ferroelectric lithium metatantalate in R3c, Si_Ta by r2SCAN with HSE06 band edges (remark: the host's gap is unsure; the carriers probably lie mostly on the host's atoms; this method missed its lab check) => transition level above valence band (+3/-1) 1.45 eV, transition level below conduction band (+3/-1) 3.99 eV
α-aluminum(III) oxide, Ag_Al, 1×10²⁰ cm⁻³ defects in the -2 charge state, Ag displaced from the lattice site on relaxation, without phonon–carrier scattering by r2SCAN + T-matrix and Boltzmann transport (remark: this method missed its lab check on dopants that give free carriers; the defect's scattering is probably a little low) => mean phonon-defect scattering rate from the force-constant change alone (2 THz) 1.1 ns⁻¹, mean phonon-defect scattering rate from the force-constant change alone (3 THz) 5.8 ns⁻¹, mean phonon-defect scattering rate from the force-constant change alone (4 THz) 24 ns⁻¹, mean phonon-defect scattering rate from the force-constant change alone (6 THz) 150 ns⁻¹, mean phonon-defect scattering rate from the force-constant change alone (8 THz) 190 ns⁻¹, mean phonon-defect scattering rate from the force-constant change alone (12 THz) 210 ns⁻¹
decomposition of surface-bound BHF2 to surface-bound BHF and fluorine adatom on Rh(111) by optB88-vdW//rev-vdW-DF2 (remark: the same calculation in rev-vdW-DF2 missed its lab check; only an estimate, as no saddle converged; a reactant or product has no intact minimum) => energy of the transition state relative to the gas-phase reactant 0.16 eV
non-crystalline InGaZnO4, O atom (bonded to 1 Ga and 2 Zn at 1.84 to 1.92 Å), pristine structure from quench run 3 by LAK on r2SCAN geometries (remark: such values missed their lab check; a learned potential made the glass) => quadrupole coupling C_Q of ¹⁷O 5.07 MHz
adlayer of N atoms on Mo/Si-terminated t-MoSi2(110), in-plane cell area 1.25 nm² by rev-vdW-DF2 (remark: the surface itself rearranges; at best metastable in rev-vdW-DF2; lies above a mixture of thinner and denser layers in rev-vdW-DF2; may be far too high, as forms that rebuild the surface were set aside) => work function (11.2 per nm²) 5.49 eV, mean Bader charge per adsorbate (11.2 per nm²) -1.98 e
aqueous Si-Si bond oxidation reaction Si(OH)3-SiH3 + H2O2 (cluster model of silicon), stepwise oxidative pathway, 1 M etchant, 3 added explicit waters by ωB97M-V/C-PCM//B3LYP-D4 (remark: this method missed its lab check) => Gibbs energy barrier at 25 °C (largest rise from the reactants or any minimum reached first) 99.8 kJ/mol, log10 of the Eyring rate per bond in s⁻¹ (25 °C, 1 mol/L of etchant) -4.7
thermal ALD, film: Mo3Si, starting surface: Mo3Si(110), Si-terminated, pulse sequence: Mo(C6H6)2, SiCl4, H2, doses: 10 Pa for 2 s then 100 Pa for 10 s then 100 Pa for 10 s, with 5 s purges by a mean-field microkinetic model on optB88-vdW//rev-vdW-DF2 (worse than guessing on published processes) (remark: this model missed its lab check; the model has no sink for the precursor's carbon, so any that stays limits growth; some by-products' volatility is assumed; self-limited growth, with solid C favoured) => net Mo growth per cycle (400 °C) 1.4 atoms/nm², net Si growth per cycle (400 °C) 0.43 atoms/nm²
alpha-Ga2O3 in R-3c, Mg on Ga's site by r²SCAN => unpaired electrons (charge +1) 0.0, unpaired electrons (charge 0) 1, unpaired electrons (charge -1) 0.0
a shorted capacitor of wurtzite Al0.67Sc0.33N (0001) between Ir-ended IrAl(001) electrodes, 8 cation planes thick, ordered alloy with zigzag chains of the rarer cation, CsCl-type IrAl strained to fit the film, abrupt single-domain model, planes counted from the interface that the polarization points away from by r2SCAN+rVV10 (remark: not checked against measurements; the electrode is strained by up to 5.7%) => mean cation Bader charge in cation plane 1 2.21 e, mean cation Bader charge in cation plane 2 2.22 e, mean cation Bader charge in cation plane 3 2.23 e, mean cation Bader charge in cation plane 4 2.23 e, mean cation Bader charge in cation plane 5 2.23 e, mean cation Bader charge in cation plane 6 2.22 e
amorphous In-Ga-Zn-O (In:Ga:Zn = 4:2:3), O atom (bonded to 2 In and 1 Ga; 3.62 Å from the defect) at interstitial H (charge +1; as a hydroxyl; nearest metals Zn at 2.2 Å, Zn at 2.6 Å, In at 2.6 Å, In at 2.7 Å and In at 2.8 Å) by r²SCAN (remark: such values missed their lab check; a learned potential made the glass) => quadrupole coupling C_Q of ¹⁷O 6.01 MHz, field-gradient asymmetry η 0.40
ligand redistribution CuI(g) + SiH2Cl2(g) → CuCl(g) + SiH2ClI(g) by PBE0-D3(BJ)//ωB97X-D3(BJ) (remark: not checked against measurements) => reaction enthalpy at 298 K 58.4 kJ/mol
V_O near the m-HfO2(001)/a-SiO2 interface, 0.2 Å into the monoclinic HfO2 from interface 1, at a site bonded to 2 Hf + 1 Si, Fermi level at the VBM of monoclinic HfO2, against O2 molecules by r²SCAN (remark: one site in one model; not checked against measurements) => formation energy (charge +1) 3.82 eV, formation energy (charge 0) 5.79 eV, formation energy (charge -1) 10.26 eV